Simulation summary

- Y4Au3Ga (space group Pmm2): r²SCAN Y-4d N(E<sub>F</sub>) per eV per Y atom 0.86, Au-5d N(E<sub>F</sub>) per eV per Au atom 0.051, Ga-4s N(E<sub>F</sub>) per eV per Ga atom 0.014, Ga-4p N(E<sub>F</sub>) per eV per Ga atom 0.65
- InCdYCl<sub>6</sub> (space group P-31c): r2SCAN+rVV10 shifted to the HSE06 gap static refractive index n(0) 1.84, high-frequency relative permittivity 3.40, real part of the complex refractive index at 589 nm 1.90, long-wavelength refractive-index anisotropy 0.004, double refraction for 589 nm light 0.003, Abbe number V<sub>d</sub> 22
- Mn<sub>2</sub>AsO<sub>6</sub> (space group P4<sub>2</sub>/mnm): r2SCAN+U interband ε<sub>2</sub> at 3 eV 2.5, interband ε<sub>2</sub> at 5 eV 5.1
- TcSc<sub>3</sub>Li<sub>3</sub>O<sub>8</sub> (space group R-3m): r2SCAN shifted to the HSE06 gap ordinary-ray index of refraction at a wavelength of 589 nm 2.09, real part of the refractive index for E ∥ c at 589 nm 1.90
- GaPt<sub>2</sub>SrSi (space group P4/nmm): r²SCAN R at λ = 450 nm 58 %, R at λ = 550 nm 59 %, R at λ = 633 nm 64 %, R at λ = 650 nm 65 %
- Sr3MgSi2O8 (space group C2/c): r²SCAN mean Sr Bader volume 16.2 Å^3, mean Mg Bader volume 4.6 Å^3, mean Si Bader volume 2.8 Å^3, mean O Bader volume 15.0 Å^3
- LaZrSb (space group P4/nmm): r2SCAN+rVV10 spontaneous magnetization 0.090 T, spin polarization ratio at the Fermi level -4 %
- Au6ZnSn (space group C2/m): r²SCAN mean net atomic charge of Au from Bader analysis -0.26 e, mean net atomic charge of Zn from Bader analysis 0.67 e, mean net atomic charge of Sn from Bader analysis 0.87 e
- GaRh<sub>7</sub> (space group Fm-3m): r²SCAN DOS at E<sub>F</sub> 0.91 per eV per atom
- Pt<sub>4</sub>RuLa<sub>7</sub> (space group Cm): r²SCAN 5d-projected electron count per Pt site in the occupied bands 8.9, occupied Pt 5d band centre relative to E<sub>F</sub> -3.61 eV
- C<sub>14</sub>H<sub>14</sub>CdN<sub>2</sub>O<sub>5</sub>S<sub>2</sub> (space group C2/c): r2SCAN+rVV10 ΔE<sub>hull</sub> 204 meV per atom, atomisation energy per atom 4.85 eV per atom, density ρ 1.96 g/cc
- Ni2TiIn (space group P4/mmm): r²SCAN average interband ε₂ between 800 and 2500 nm 25
- Co<sub>6</sub>MoV (space group P-6m2): r²SCAN average interband ε₂ between 800 and 2500 nm 52
- C<sub>15</sub>H<sub>18</sub>N<sub>2</sub>O<sub>2</sub> (space group P1): r2SCAN+rVV10 nearest-neighbour H–N distance 1.02 Å, nearest-neighbour C–H distance 1.08 Å, nearest-neighbour C–O distance 1.23 Å, smallest carbon–carbon separation d<sub>min</sub> 1.35 Å
- HgO2 (space group C2/m): r2SCAN+rVV10 electron eff. mass (14° off the (100) normal) 0.37 m_e, effective electron mass at 14° to the c direction 0.75 m_e, m<sub>e</sub>* along b 1.0 m_e
- Pd<sub>5</sub>SbSe<sub>2</sub> (space group I4/mmm): r2SCAN+rVV10 nearest-neighbour Pd–Se distance 2.49 Å, smallest palladium–palladium separation d<sub>min</sub> 2.80 Å, nearest-neighbour Pd–Sb distance 2.80 Å
- BiTlSiS<sub>4</sub> (space group P2<sub>1</sub>/c): r2SCAN+rVV10 calculated smallest direct gap including spin–orbit coupling (SOC) 1.84 eV
- C13H16O4S (space group P21): HSE06 calculated minimum vertical gap between the valence and conduction bands 4.83 eV, calculated E<sub>g</sub> (with SOC) 4.79 eV
- CdTl<sub>2</sub>Cl<sub>2</sub>F<sub>2</sub> (space group I4/mmm): r²SCAN formation enthalpy -1.75 eV per atom
- FeCr<sub>2</sub>B<sub>2</sub> (space group P4/mbm): r²SCAN electric field gradient V<sub>zz</sub> at B 0.07 ×10²¹ V/m², quadrupole asymmetry parameter for boron 0.11, magnitude of the B quadrupole coupling constant 0.073 MHz, highest nuclear quadrupole resonance frequency of boron 0.036 MHz
- Cu<sub>2</sub>Sb<sub>2</sub>Se<sub>5</sub> (space group C2/m): r2SCAN+rVV10 magnitude of the Sb quadrupole coupling constant 211 MHz, highest nuclear quadrupole resonance frequency of antimony 63.2 MHz
- Ga<sub>4</sub>Mn<sub>3</sub>LaO<sub>12</sub> (space group Im-3): HSE06 calculated band-gap energy 4.40 eV
- TcCs<sub>5</sub>O<sub>4</sub>F<sub>2</sub> (space group Amm2): r2SCAN+rVV10 hole effective mass along a 9.4 m_e
- Hf4SnC2P (space group P-6m2): r²SCAN volume-specific absorption cross-section σ<sub>abs</sub>/V of a small sphere in H₂O (400–700 nm) 16 μm²/μm³, volume-specific absorption cross-section σ<sub>abs</sub>/V of a small sphere in H₂O (700–1350 nm) 4.0 μm²/μm³
- AgPt<sub>4</sub>La<sub>2</sub>As<sub>3</sub> (space group P-4m2): r²SCAN nearest-neighbour Pt–As distance 2.42 Å, nearest-neighbour Pt–Ag distance 2.63 Å, nearest-neighbour La–Pt distance 3.34 Å
- Ni4Pd3Pt (space group I4/mmm): r²SCAN d ln M/d ln V 0.82, bulk modulus of elasticity 200 GPa
- SnRhNiLaAs (space group P4/nmm): r²SCAN DOS at E<sub>F</sub> 0.57 per eV per atom
- C<sub>12</sub>H<sub>9</sub>NO<sub>4</sub>S<sub>2</sub> (space group P-1): r2SCAN+rVV10 2p-projected electron count per C site in the occupied bands 2.9, carbon 2p band centre (filled states only, valence band top at zero) -4.10 eV, 1s-projected electron count per H site in the occupied bands 0.7, hydrogen 1s band centre (filled states only, valence band top at zero) -5.25 eV, 2p-projected electron count per O site in the occupied bands 4.8, oxygen 2p band centre (filled states only, valence band top at zero) -2.88 eV
- grumiplucite (HgBi<sub>2</sub>S<sub>4</sub>) (space group C2/m): r2SCAN shifted to the HSE06 gap+SOC static refractive index n(0) 3.32, high-frequency relative permittivity 11.0, real part of the complex refractive index at 589 nm 4.20, long-wavelength refractive-index anisotropy 0.178, double refraction for 589 nm light 0.635, optical absorption edge at 1 μm⁻¹ (direct transitions only) 1.77 eV
- Pd<sub>3</sub>SrS<sub>4</sub> (space group Pm-3n): HSE06 calculated band-gap energy 0.00 eV
- In<sub>4</sub>Pd<sub>4</sub>Sr<sub>3</sub> (space group Immm): r²SCAN R at λ = 450 nm 42 %, R at λ = 550 nm 53 %, R at λ = 633 nm 63 %, R at λ = 650 nm 65 %
- CuLaS<sub>2</sub> (space group Pnma): r²SCAN sulfur 3p band centre (filled states only, valence band top at zero) -2.88 eV